Calculated properties

- FeNbSe2 (#156): r2SCAN+rVV10 largest atomic moment 1.60 μB, magnetisation 0.00 T, lead of parallel spins over the best other order -22 meV per magnetic atom
- Sr3LaCo2Fe2O12 (R3): r2SCAN+U largest atomic moment 3.49 μB, magnetisation 0.57 T, size of the spin polarisation at Fermi level 99 %, lead of parallel spins over the best other order 105 meV per magnetic atom
- Fe2O3 (#12): HSE06+D3 largest atomic moment 3.94 μB, magnetisation 0.00 T, lead of parallel spins over the best other order -258 meV per magnetic atom [expt.: Fe2O3 (α, corundum, R-3c): ordered moment = 5 μB (for Fe); Fe2O3 (γ (maghemite)): saturation magnetisation = 0.503 T (0 K)]
- Rb2NaCrF5 (#139): r2SCAN+U+rVV10 largest atomic moment 2.94 μB, magnetisation 0.00 T, lead of parallel spins over the best other order -77 meV per magnetic atom
- HfFeP (#62): r2SCAN largest atomic moment 2.13 μB, magnetisation 0.00 T, size of the spin polarisation at Fermi level 0.0 %, lead of parallel spins over the best other order -49.4 meV per magnetic atom
- VP2O7 (P21/m): PBE largest atomic moment 0.75 μB, magnetisation 0.00 T, lead of parallel spins over the best other order -17 meV per magnetic atom
- CrF2 (#14): r2SCAN+U+rVV10 largest atomic moment 3.12 μB, magnetisation 1.27 T, lead of parallel spins over the best other order 4 meV per magnetic atom [expt.: CrF2 (distorted rutile, P21/c): ordered moment = 4 μB (for Cr)]
- Cs3Mo2Br9 (#160): r2SCAN largest atomic moment 2.14 μB, magnetisation 0.14 T
- CuPdO2 (#53): r2SCAN largest atomic moment 0.58 μB, magnetisation 0.00 T, lead of parallel spins over the best other order -50 meV per magnetic atom
- Na4WFe2As4 (#121): r2SCAN+rVV10 largest atomic moment 2.79 μB, magnetisation 0.00 T, lead of parallel spins over the best other order -67.5 meV per magnetic atom
- NiMnTiO4 (#74): r2SCAN+U largest atomic moment 4.00 μB, magnetisation 0.45 T, lead of parallel spins over the best other order -34 meV per magnetic atom
- MnWCl7 (#131): r2SCAN+rVV10 largest atomic moment 4.29 μB, magnetisation 0.00 T, lead of parallel spins over the best other order -7 meV per magnetic atom
- Mn5PtGa2O12 (#71): r2SCAN (remark: the magnetic order is undecided) largest atomic moment 4.48 μB, magnetisation 0.53 T, size of the spin polarisation at Fermi level 100 %, lead of parallel spins over the best other order -2.3 meV per magnetic atom
- NaSmVO4 (#113): r2SCAN+U (remark: 4f moments left out) largest atomic moment 0.70 μB, magnetisation 0.00 T, lead of parallel spins over the best other order -52 meV per magnetic atom
- SrFe2Se4 (#40): r2SCAN+rVV10 largest atomic moment 3.41 μB, magnetisation 0.00 T, lead of parallel spins over the best other order -447 meV per magnetic atom
- RbVMoCl6 (P3m1): r2SCAN+U largest atomic moment 2.52 μB, magnetisation 0.25 T